First-principles data

Within r²SCAN, a Zn atom (with a share of the trapped electrons; neighbours O at 1.94, 1.99 and 1.99 Å; nearest metal In at 2.58 Å; 2.2 Å from the defect) at an O vacancy holding one H (charge -1; as H on metal; the missing O was bonded to 1 In and 3 Zn; nearest metals In at 1.4 Å, Zn at 2.2 Å, Zn at 2.4 Å, Zn at 3.0 Å and In at 3.2 Å) in amorphous-phase InGaZnO4 (remark: a learned potential made the glass; metals trap two of the electrons, and in HSE06 such forms are almost never as stable as charge +1; includes a lasting rearrangement of the glass) is found to have an increase in s-electron count within the atomic sphere relative to the same atom without the defect of 0.06. An In atom (with a share of the trapped electrons; neighbours O at 2.12, 2.12, 2.32 and 2.50 Å; nearest metal Ga at 2.71 Å; 1.69 Å from the defect) at an O vacancy (charge 0; the missing O was bonded to 3 In and 1 Ga; nearest metals In at 1.7 Å, Ga at 1.7 Å, In at 2.6 Å, In at 2.8 Å and In at 3.5 Å) in amorphous mixed oxide of indium, gallium and zinc in the atomic proportions 3:1:1 was studied in r²SCAN (remark: a learned potential made the glass), where its increase in s-electron count within the atomic sphere relative to the same atom without the defect equals 0.12. A Ga atom (with a share of the trapped electrons; neighbours O at 1.82, 1.89 and 2.00 Å; nearest metal Zn at 2.39 Å; 3.39 Å from the defect) at interstitial H (charge -1; as a hydroxyl; nearest metals Ga at 2.4 Å, Zn at 2.5 Å, Zn at 2.5 Å, Zn at 2.6 Å and Zn at 3.0 Å) in a-Ga-Zn-O (cation ratio Ga:Zn = 1:5) was studied in r²SCAN (remark: a learned potential made the glass; it may ionize in a larger cell; metals trap two of the electrons, and in HSE06 such forms are almost never as stable as charge +1; includes a lasting rearrangement of the glass), where its increase in s-electron count within the atomic sphere relative to the same atom without the defect equals 0.11. An In atom (with a share of the trapped electrons; neighbours O at 2.07, 2.10, 2.30 and 2.43 Å; nearest metal Ga at 2.80 Å; 1.67 Å from the defect) at an O vacancy (charge 0; the missing O was bonded to 1 In, 1 Ga and 2 Zn; nearest metals Ga at 1.6 Å, In at 1.7 Å, Zn at 2.4 Å, Zn at 2.5 Å and Zn at 3.5 Å) in amorphous In-Ga-Zn oxide (In:Ga:Zn = 4:1:1) was studied in r²SCAN (remark: a learned potential made the glass), where its increase in s-electron count within the atomic sphere relative to the same atom without the defect equals 0.10. Within r²SCAN, a Ga atom (with a share of the trapped electrons; neighbours O at 1.82, 1.85 and 1.89 Å; nearest metal In at 2.89 Å; 1.63 Å from the defect) at an O vacancy (charge 0; the missing O was bonded to 2 In and 1 Ga; nearest metals Ga at 1.6 Å, In at 1.7 Å, In at 2.2 Å, Zn at 3.8 Å and In at 3.9 Å) in amorphous mixed oxide of indium, gallium and zinc in the atomic proportions 2:1:1 (remark: a learned potential made the glass) is found to have an increase in s-electron count within the atomic sphere relative to the same atom without the defect of 0.05. An In atom (with a share of the trapped electrons; neighbours O at 2.11, 2.15 and 2.17 Å; nearest metal In at 2.71 Å; 2.01 Å from the defect) at an O vacancy holding one H (charge -1; as H on metal; the missing O was bonded to 2 In and 1 Ga; nearest metals In at 2.0 Å, In at 2.0 Å, In at 3.4 Å, In at 3.4 Å and In at 3.5 Å) in amorphous In-Ga oxide (In:Ga = 3:1) was studied in r²SCAN (remark: a learned potential made the glass; metals trap two of the electrons, and in HSE06 such forms are almost never as stable as charge +1), where its increase in s-electron count within the atomic sphere relative to the same atom without the defect equals 0.22. Within r²SCAN, an In atom (with a share of the trapped electrons; neighbours O at 2.18, 2.19, 2.20 and 2.25 Å; nearest metal In at 3.04 Å; 2.29 Å from the defect) at interstitial H (charge -1; as a hydroxyl; nearest metals In at 2.3 Å, In at 2.6 Å, In at 2.7 Å, In at 2.8 Å and In at 3.0 Å) in amorphous-phase In2O3 (remark: a learned potential made the glass; it may ionize in a larger cell; metals trap two of the electrons, and in HSE06 such forms are almost never as stable as charge +1; includes a lasting rearrangement of the glass) is found to have an increase in s-electron count within the atomic sphere relative to the same atom without the defect of 0.07. An In atom (with a share of the trapped electrons; neighbours O at 2.05, 2.23, 2.37 and 2.63 Å; nearest metal In at 2.90 Å; 1.44 Å from the defect) at an O vacancy holding one H (charge -1; as H on metal; the missing O was bonded to 2 In and 1 Ga; nearest metals In at 1.4 Å, In at 1.8 Å, Ga at 2.3 Å, Zn at 3.4 Å and Zn at 3.4 Å) in amorphous mixed oxide of indium, gallium and zinc in the atomic proportions 1:3:2 was studied in r²SCAN (remark: a learned potential made the glass; metals trap two of the electrons, and in HSE06 such forms are almost never as stable as charge +1), where its increase in s-electron count within the atomic sphere relative to the same atom without the defect equals 0.19. An In atom (with a share of the trapped electrons; neighbours O at 2.09, 2.10 and 2.13 Å; nearest metal Zn at 2.59 Å; 1.66 Å from the defect) at an O vacancy (charge 0; the missing O was bonded to 1 In and 2 Zn; nearest metals In at 1.7 Å, Zn at 1.7 Å, Zn at 2.6 Å, In at 3.5 Å and In at 3.6 Å) in a-In-Zn-O (cation ratio In:Zn = 5:1) was studied in r²SCAN (remark: a learned potential made the glass), where its increase in s-electron count within the atomic sphere relative to the same atom without the defect equals 0.16. Within r²SCAN, a Zn atom (with a share of the trapped electrons; neighbours O at 1.93, 2.08 and 2.13 Å; nearest metal Zn at 2.46 Å; 1.64 Å from the defect) at an O vacancy holding one H (charge -1; as H on metal; the missing O was bonded to 1 In and 3 Zn; nearest metals Zn at 1.6 Å, Zn at 1.8 Å, In at 2.0 Å, Zn at 2.2 Å and Zn at 3.1 Å) in amorphous mixed oxide of indium, gallium and zinc in the atomic proportions 5:1:6 (remark: a learned potential made the glass; it may ionize in a larger cell; metals trap two of the electrons, and in HSE06 such forms are almost never as stable as charge +1) is found to have an increase in s-electron count within the atomic sphere relative to the same atom without the defect of 0.10. Within r²SCAN, a Zn atom (with a share of the trapped electrons; neighbours O at 1.98, 2.00 and 2.12 Å; nearest metal Zn at 2.74 Å; 4.29 Å from the defect) at interstitial H (charge -1; as a hydroxyl; nearest metals Zn at 2.4 Å, Zn at 2.4 Å, Zn at 2.5 Å, Ga at 2.8 Å and In at 3.0 Å) in amorphous mixed oxide of indium, gallium and zinc in the atomic proportions 1:1:2 (remark: a learned potential made the glass; it may ionize in a larger cell; metals trap two of the electrons, and in HSE06 such forms are almost never as stable as charge +1) is found to have an increase in s-electron count within the atomic sphere relative to the same atom without the defect of 0.06. A Zn atom (with a share of the trapped electrons; neighbours O at 2.02, 2.05 and 2.12 Å; nearest metal Ga at 2.34 Å; 1.62 Å from the defect) at an O vacancy (charge 0; the missing O was bonded to 1 Ga and 2 Zn; nearest metals Ga at 1.5 Å, Zn at 1.6 Å, Zn at 2.6 Å, Ga at 2.9 Å and Zn at 3.7 Å) in amorphous mixed oxide of indium, gallium and zinc in the atomic proportions 1:3:6 was studied in r²SCAN (remark: a learned potential made the glass; includes a lasting rearrangement of the glass), where its increase in s-electron count within the atomic sphere relative to the same atom without the defect equals 0.09. Within r²SCAN, an In atom (with a share of the trapped electrons; neighbours O at 2.17, 2.24, 2.24 and 2.30 Å; nearest metal Zn at 2.71 Å; 3.9 Å from the defect) at interstitial H (charge -1; as a hydroxyl; nearest metals In at 2.6 Å, Zn at 2.7 Å, In at 2.7 Å, In at 2.7 Å and In at 2.8 Å) in amorphous mixed oxide of indium, gallium and zinc in the atomic proportions 2:1:2 (remark: a learned potential made the glass; it may ionize in a larger cell; metals trap two of the electrons, and in HSE06 such forms are almost never as stable as charge +1; includes a lasting rearrangement of the glass) is found to have an increase in s-electron count within the atomic sphere relative to the same atom without the defect of 0.16. A Zn atom (with a share of the trapped electrons; neighbours O at 1.93, 2.02 and 2.13 Å; nearest metal Ga at 2.35 Å; 3.72 Å from the defect) at interstitial H (charge -1; as a hydroxyl; nearest metals Ga at 2.4 Å, Zn at 2.4 Å, Ga at 2.7 Å, Ga at 2.9 Å and Ga at 2.9 Å) in amorphous Ga-Zn oxide (Ga:Zn = 2:1) was studied in r²SCAN (remark: a learned potential made the glass; metals trap two of the electrons, and in HSE06 such forms are almost never as stable as charge +1; includes a lasting rearrangement of the glass), where its increase in s-electron count within the atomic sphere relative to the same atom without the defect equals 0.07. Within r²SCAN, an In atom (with a share of the trapped electrons; neighbours O at 2.09, 2.23 and 2.27 Å; nearest metal In at 2.90 Å; 3.72 Å from the defect) at interstitial H (charge -1; as a hydroxyl; nearest metals Zn at 2.3 Å, Ga at 2.4 Å, Zn at 2.7 Å, In at 2.8 Å and Ga at 2.8 Å) in amorphous mixed oxide of indium, gallium and zinc in the atomic proportions 3:1:2 (remark: a learned potential made the glass; it may ionize in a larger cell; metals trap two of the electrons, and in HSE06 such forms are almost never as stable as charge +1; includes a lasting rearrangement of the glass) is found to have an increase in s-electron count within the atomic sphere relative to the same atom without the defect of 0.20. Within r²SCAN, a Ga atom (with a share of the trapped electrons; neighbours O at 1.90, 1.96 and 1.99 Å; nearest metal Ga at 2.49 Å; 1.62 Å from the defect) at an O vacancy (charge 0; the missing O was bonded to 3 Ga; nearest metals Ga at 1.6 Å, Ga at 1.6 Å, Ga at 3.0 Å, Ga at 3.1 Å and Ga at 3.8 Å) in amorphous-phase Ga2O3 (remark: a learned potential made the glass) is found to have an increase in s-electron count within the atomic sphere relative to the same atom without the defect of 0.13. Within r²SCAN, an In atom (with a share of the trapped electrons; neighbours O at 2.07, 2.17, 2.26 and 2.37 Å; nearest metal Ga at 2.65 Å; 1.45 Å from the defect) at an O vacancy (charge 0; the missing O was bonded to 1 In and 3 Ga; nearest metals In at 1.5 Å, Ga at 1.6 Å, Ga at 2.7 Å, Ga at 2.7 Å and Ga at 3.1 Å) in a-In-Ga-O (cation ratio In:Ga = 1:1) (remark: a learned potential made the glass; includes a lasting rearrangement of the glass) is found to have an increase in s-electron count within the atomic sphere relative to the same atom without the defect of 0.17. Within r²SCAN, a Ga atom (with a share of the trapped electrons; neighbours O at 1.83, 1.88 and 1.98 Å; nearest metal Ga at 2.44 Å; 1.7 Å from the defect) at an O vacancy holding one H (charge -1; as H on metal; the missing O was bonded to 3 Ga; nearest metals Ga at 1.5 Å, Ga at 1.7 Å, Ga at 1.9 Å, Ga at 3.3 Å and Ga at 3.5 Å) in amorphous Ga-Zn oxide (Ga:Zn = 5:1) (remark: a learned potential made the glass; metals trap two of the electrons, and in HSE06 such forms are almost never as stable as charge +1) is found to have an increase in s-electron count within the atomic sphere relative to the same atom without the defect of 0.08.